Simulation summary

The (110) surface of NpPt in Cmcm (ending in Np over Pt) was studied in DFT-r2SCAN, where its outward relaxation of surface Np atoms relative to the slab center equals -0.14 Å. Within DFT-r2SCAN, Li₈Bi₂PdO₁₀(010) surface in C2/m (top layer Li₈Bi₂PdO₁₀, then Li₈Bi₂PdO₁₀) is found to have an outward relaxation of surface Li atoms relative to the slab center of -0.07 Å, an outward relaxation of surface Bi atoms relative to the slab center of -0.04 Å and an outward relaxation of surface Pd atoms relative to the slab center of -0.04 Å. Within PBE0, the Na-O pair (Na_Ca–O_F) in fluorite CaF₂ (remark: the host may rearrange around O_F(+2)) is found to have an E_bind (Na_Ca× + O_F•• → (Na_Ca–O_F)••, > 0 is attractive) of 1.41 eV. Within r²SCAN with HSE06 band edges, As substituting for Zr in ZrO₂ in Pca2₁ (under the most favorable growth conditions for the defect) is found to have an E_f(q = +1, EF = E_VBM) of -1.03 eV, an E_f(q = 0, EF = E_VBM) of 1.82 eV and an E_f(q = -1, EF = E_VBM) of 3.92 eV.